Computed values

Q: What does r2SCAN give for S on N's site next to a vacancy of N in wurtzite GaN [P63mc] (charge +1, C1 symmetry, local vibrational mode: the 2nd highest of 3, in a phonon gap) (remark: its lab check passed, but had no case like this)?
A: The isotope shift of the harmonic wavenumber (³⁴S in place of ³²S at the defect's S) is -8.7 cm-1.

Task: estimate the r2SCAN result for B on C's site next to Mg on C's site in C [Fd-3m] (charge 0, Cs but nearly C3v symmetry, local vibrational mode: the 2nd highest of 2).
Answer: isotope shift of the harmonic wavenumber (¹⁰B in place of ¹¹B at the defect's B) 21.7 cm-1

Task: estimate the r2SCAN result for a pair made of substitutional N on the O site and substitutional Al on the Si site (N_O–Al_Si) in zirconium orthosilicate [No. 141] (charge +3, C1 symmetry, local vibrational mode: the only one, mainly a stretch of O-N) (remark: its lab check passed, but had no case like this).
Answer: isotope shift of the harmonic wavenumber (¹⁵N in place of ¹⁴N at the defect's N) -32.9 cm-1 and isotope shift of the harmonic wavenumber (¹⁸O in place of ¹⁶O at an O 1.16 Å from the defect's N) -46.7 cm-1

Task: estimate the r2SCAN result for a pair made of a H interstitial and substitutional N on the O site (H_i–N_O) in cassiterite (stannic oxide) (charge 0, Cs symmetry, local vibrational mode: the 2nd highest of 4, a bend or wag of H across its bond to N).
Answer: isotope shift of the harmonic wavenumber (D in place of the defect's H) -321.5 cm-1, harmonic H/D wavenumber ratio (D in place of the defect's H) 1.357 and isotope shift of the harmonic wavenumber (¹⁵N in place of ¹⁴N at the defect's N) -1.6 cm-1

Task: estimate the r2SCAN result for a pair made of substitutional O on the P site and substitutional C on the P site (O_P–C_P) in zinc-blende indium(III) phosphide [No. 216] (charge 0, Cs symmetry, local vibrational mode: the 4th highest of 6) (remark: the structure may be metastable in r2SCAN).
Answer: isotope shift of the harmonic wavenumber (¹⁸O in place of ¹⁶O at the defect's O) -20.0 cm-1

Task: estimate the r2SCAN result for Sc on Hf's site next to interstitial H in HfO2 [Pca21] (charge -2, C1 symmetry, local vibrational mode: the 3rd highest of 3).
Answer: isotope shift of the harmonic wavenumber (D in place of the defect's H) -268.4 cm-1 and harmonic H/D wavenumber ratio (D in place of the defect's H) 1.319

Q: What does r2SCAN give for a pair made of a vacancy on the O sublattice and substitutional Si on the Y site (V_O–Si_Y) in cubic yttrium(III) oxide [No. 206] (charge +3, C1 symmetry, local vibrational mode: the highest of 4) (remark: its lab check passed, but had no case like this)?
A: The isotope shift of the harmonic wavenumber (³⁰Si in place of ²⁸Si at the defect's Si) is -12.2 cm-1.

Task: estimate the r2SCAN result for a pair made of substitutional Si on the Ga site and substitutional Mg on the Ga site (Si_Ga–Mg_Ga) in beta-gallia [No. 12] (charge 0, at a 6-fold site of Ga and a 4-fold site of Ga, C1 symmetry, local vibrational mode: the 2nd highest of 4, mainly a stretch of O-Si) (remark: its lab check passed, but had no case like this).
Answer: isotope shift of the harmonic wavenumber (³⁰Si in place of ²⁸Si at the defect's Si) -10.3 cm-1 and isotope shift of the harmonic wavenumber (¹⁸O in place of ¹⁶O at an O 1.65 Å from the defect's Si) -16.3 cm-1

Task: estimate the r2SCAN result for a pair made of a H interstitial and a vacancy on the N sublattice (H_i–V_N) in wurtzite aluminium nitride [No. 186] (charge -1, C1 but nearly Cs symmetry, local vibrational mode: the 2nd highest of 3).
Answer: isotope shift of the harmonic wavenumber (D in place of the defect's H) -331.4 cm-1 and harmonic H/D wavenumber ratio (D in place of the defect's H) 1.342

Task: estimate the r2SCAN result for a pair made of a vacancy on the La sublattice and substitutional N on the O site (V_La–N_O) in hexagonal lanthanum(III) oxide (charge +4, at a 4-fold site of O, C1 symmetry, local vibrational mode: the 6th highest of 6, mostly of atoms other than the defect's N) (remark: its lab check passed, but had no case like this).
Answer: isotope shift of the harmonic wavenumber (¹⁵N in place of ¹⁴N at the defect's N) -1.7 cm-1

Task: estimate the r2SCAN result for substitutional N on the S site (N_S) in tungstenite (tungsten disulphide) [No. 194] (2H polytype, at the measured lattice, charge -1, C3v symmetry, local vibrational mode: the highest of 3).
Answer: isotope shift of the harmonic wavenumber (¹⁵N in place of ¹⁴N at the defect's N) -18.3 cm-1

Q: What does r2SCAN give for a pair made of substitutional Ge on the Zr site and substitutional C on the O site (Ge_Zr–C_O) in baddeleyite (zirconium oxide) (charge +4, at a 3-fold site of O, C1 symmetry, local vibrational mode: the 2nd highest of 3, mainly a stretch of O-C) (remark: its lab check passed, but had no case like this)?
A: The isotope shift of the harmonic wavenumber (¹³C in place of ¹²C at the defect's C) is -35.4 cm-1 and the isotope shift of the harmonic wavenumber (¹⁸O in place of ¹⁶O at an O 1.28 Å from the defect's C) is -26.2 cm-1.

Q: What does r2SCAN give for C on Ge's site next to S on Ge's site in diamond-cubic Ge [Fd-3m] (at the measured lattice, charge +1, C3v symmetry, local vibrational mode: the highest of 2, 2-fold degenerate)?
A: The isotope shift of the harmonic wavenumber (¹³C in place of ¹²C at the defect's C) is -22.6 cm-1.

Q: What does r2SCAN give for Si on In's site next to Si on In's site in bixbyite In2O3 [Ia-3] (charge +2, C1 symmetry, local vibrational mode: the highest of 8 found about its light atoms, mainly a stretch of O-Si) (remark: its lab check passed, but had no case like this; further local modes may be missing)?
A: The isotope shift of the harmonic wavenumber (³⁰Si in place of ²⁸Si at both of the defect's Si) is -7.3 cm-1 and the isotope shift of the harmonic wavenumber (¹⁸O in place of ¹⁶O at an O 1.66 Å from the defect's Si) is -25.1 cm-1.

Task: estimate the r2SCAN result for a pair made of a vacancy on the Be sublattice and substitutional B on the Be site (V_Be–B_Be) in bromellite (beryllia) (charge -1, Cs symmetry, local vibrational mode: the only one, mainly a stretch of O-B) (remark: its lab check passed, but had no case like this; may lie within the host's longitudinal optical band).
Answer: isotope shift of the harmonic wavenumber (¹⁰B in place of ¹¹B at the defect's B) 30.1 cm-1 and isotope shift of the harmonic wavenumber (¹⁸O in place of ¹⁶O at an O 1.42 Å from the defect's B) -10.1 cm-1

Q: What does r2SCAN give for a pair made of a H interstitial and substitutional Cl on the Se site (H_i–Cl_Se) in 2H-tungsten(IV) selenide [No. 194] (2H polytype, at the measured lattice, charge 0, Cs symmetry, local vibrational mode: the 2nd highest of 3, a bend or wag of H across its bonds to W and Cl)?
A: The isotope shift of the harmonic wavenumber (D in place of the defect's H) is -222.2 cm-1 and the harmonic H/D wavenumber ratio (D in place of the defect's H) is 1.398.

Task: estimate the r2SCAN result for a pair made of Si on the C site and substitutional P on the C site (Si_C–P_C) in 4H-carborundum (4H polytype, charge +1, Cs symmetry, local vibrational mode: the 3rd highest of 3, mainly a stretch of Si-Si, in a phonon gap) (remark: its lab check passed, but had no case like this).
Answer: isotope shift of the harmonic wavenumber (³⁰Si in place of ²⁸Si at the defect's Si) -8.0 cm-1 and isotope shift of the harmonic wavenumber (³⁰Si in place of ²⁸Si at a Si 2.15 Å from the defect's Si) -6.8 cm-1

Task: estimate the r2SCAN result for a pair made of substitutional N on the O site and substitutional In on the Zn site (N_O–In_Zn) in B4 zinc(II) oxide (charge 0, C3v symmetry, local vibrational mode: the 2nd highest of 2, 2-fold degenerate) (remark: its lab check passed, but had no case like this).
Answer: isotope shift of the harmonic wavenumber (¹⁵N in place of ¹⁴N at the defect's N) -17.0 cm-1

Task: estimate the r2SCAN result for substitutional B on the Mg site (B_Mg) in B1 magnesia (charge 0, C3v symmetry, local vibrational mode: the 2nd highest of 2, 2-fold degenerate) (remark: its lab check passed, but had no case like this).
Answer: isotope shift of the harmonic wavenumber (¹⁰B in place of ¹¹B at the defect's B) 21.1 cm-1

Q: What does r2SCAN give for a pair made of a H interstitial and a vacancy on the Ge sublattice (H_i–V_Ge) in α-quartz germanium oxide [No. 152] (charge -3, C1 symmetry, local vibrational mode: the 3rd highest of 3, mostly of atoms other than the defect's H, in a phonon gap) (remark: its lab check passed, but had no case like this)?
A: The isotope shift of the harmonic wavenumber (¹⁸O in place of ¹⁶O at an O 1.05 Å from the defect's H) is -33.4 cm-1.

Task: estimate the r2SCAN result for a pair made of a H interstitial and a vacancy on the Ti sublattice (H_i–V_Ti) in rutile titania [No. 136] (charge -3, Cs symmetry, local vibrational mode: the 2nd highest of 2, a bend or wag of H across its bond to O) (remark: the perfect host has unstable modes in r2SCAN).
Answer: isotope shift of the harmonic wavenumber (¹⁸O in place of ¹⁶O at an O 0.97 Å from the defect's H) -4.5 cm-1

Q: What does r2SCAN give for a pair made of a vacancy on the As sublattice and substitutional N on the As site (V_As–N_As) in zinc-blende gallium(III) arsenide [No. 216] (charge +1, C1 symmetry, local vibrational mode: the highest of 3, mainly a stretch of Ga-N) (remark: the cell may be too small)?
A: The isotope shift of the harmonic wavenumber (¹⁵N in place of ¹⁴N at the defect's N) is -16.1 cm-1.

Q: What does r2SCAN give for a pair made of a vacancy on the Al sublattice and substitutional N on the O site (V_Al–N_O) in theta-aluminium oxide (charge +4, at a 3-fold site of O, Cs symmetry, local vibrational mode: the highest of 3) (remark: its lab check passed, but had no case like this; the structure may be metastable in r2SCAN)?
A: The isotope shift of the harmonic wavenumber (¹⁵N in place of ¹⁴N at the defect's N) is -34.1 cm-1 and the isotope shift of the harmonic wavenumber (¹⁸O in place of ¹⁶O at an O 1.25 Å from the defect's N) is -13.0 cm-1.

Task: estimate the r2SCAN result for a pair made of Si on the Hf site and substitutional N on the O site (Si_Hf–N_O) in hafnium orthosilicate [No. 141] (charge 0, Cs symmetry, local vibrational mode: the 3rd highest of 3, mostly of atoms other than the defect's Si and N, in a phonon gap) (remark: its lab check passed, but had no case like this; may depend on the cell's size and k-points; may lie within the host's longitudinal optical band).
Answer: isotope shift of the harmonic wavenumber (³⁰Si in place of ²⁸Si at the defect's Si) -1.1 cm-1

Task: estimate the r2SCAN result for a pair made of a H interstitial and a vacancy on the Ga sublattice (H_i–V_Ga) in CuAu-type GaInAs2 (In and Ga in alternate (001) planes (the real alloy is mostly random), charge -2, Cs symmetry, local vibrational mode: the highest of 3, mainly a stretch of As-H).
Answer: isotope shift of the harmonic wavenumber (D in place of the defect's H) -626.4 cm-1 and harmonic H/D wavenumber ratio (D in place of the defect's H) 1.405

Q: What does r2SCAN give for a pair made of a H interstitial and substitutional Zn on the Ga site (H_i–Zn_Ga) in cubic gallium(III) antimonide (charge 0, C3v symmetry, local vibrational mode: the highest of 2, mainly a stretch of Sb-H) (remark: rough, as the stretch pulls hard on its neighbours)?
A: The isotope shift of the harmonic wavenumber (D in place of the defect's H) is -555.7 cm-1 and the harmonic H/D wavenumber ratio (D in place of the defect's H) is 1.410.

Q: What does r2SCAN give for a pair made of substitutional N on the O site and substitutional Al on the Sc site (N_O–Al_Sc) in cubic scandium(III) oxide [No. 206] (charge +4, C1 symmetry, local vibrational mode: the 2nd highest of 6 found about its light atoms, an asymmetric O-N-O stretch) (remark: its lab check passed, but had no case like this)?
A: The isotope shift of the harmonic wavenumber (¹⁵N in place of ¹⁴N at the defect's N) is -21.1 cm-1.